Crystal	Case	Theory	Remark	Zero-point energy contribution to the sublimation enthalpy [kJ/mol]
solid Re(Me)4O	molecular crystal, space group C2/c, Z = 2 in the primitive cell	rev-vdW-DF2	this method missed its lab check on differences between like compounds	-4.0
solid Fe(C10H14O2)(CO)3 (C10H14O2 has SMILES CCCC(=O)OC1=CC=CCC1)	molecular crystal, space group P21/c, Z = 4 in the primitive cell	rev-vdW-DF2	this method missed its lab check on differences between like compounds	-3.7